| Crystal | System | Functional | Remark | ε(0/-1) − E_VBM, a-InGa3Zn2O8 [eV] | EC − Et (0/-1, a-InGa3Zn2O8) [eV] | ε(0/-1) − E_VBM, a-HfO2 [eV] | EC − Et (0/-1, a-HfO2) [eV] |
|---|---|---|---|---|---|---|---|
| extra H atom at an interstitial site near the amorphous HfO2/amorphous InGa3Zn2O8 interface | on the a-InGa3Zn2O8 side, 0.9 Å from interface 1, bonds to O: 1 at charge +1, 1 at charge -1 | HSE06 | one site in one model; a metastable level; the glass itself may hold the carrier; includes a wider rearrangement of the stack; the H stays a proton, with its electrons on the stack's own atoms; this method missed its lab check | 2.79 | 0.07 | 2.26 | 3.30 |